RuTl₃ in P4₂/mnm, No. 136 by SCAN => electron band mass 1.04 mₑ
ordered ZnSe₀.₅Te₀.₅ in P3m1, No. 156 by r²SCAN => electron band mass 0.13 mₑ
MgSn5O6 in P4mm by LDA => electron band mass 0.39 mₑ
Rb₂CaH₂Cl₂ in P4/mmm, No. 123 by WC => electron band mass 0.87 mₑ
Ba₂SrTi₃O₉ in Amm2, No. 38, ε_biax = -0.8% in the (001) plane by GGA-PBEsol => electron band mass 0.61 mₑ
Bi2ScSbSe2Te4, sheet by GGA-PBE (remark: doubtful) => electron band mass 0.31 mₑ
Zr₃SiO₈ in Immm, No. 71, at the lattice parameters of Sn₃SiO₈ by revPBE => electron band mass 1.05 mₑ
Ga5P2As2Sb in I-4m2 by TPSS => electron band mass 0.06 mₑ
AlPb₂TaO₆ in Pmm2, No. 25 by GGA-PBEsol (remark: doubtful) => electron band mass 0.43 mₑ
ordered Sr₀.₅Ba₀.₅HfO₃ in P4/mmm, No. 123 by GGA-PBEsol => electron band mass 0.47 mₑ
MgZn2S3 in Pmn21 by GGA-PBEsol => electron band mass 0.20 mₑ
ordered Sc₀.₅In₀.₅N in C2/m, No. 12, uniaxially strained by -0.8% along [001] by GGA-PBE (remark: doubtful: the differences between the cells may be largely numerical noise or rounding) => electron band mass 0.16 mₑ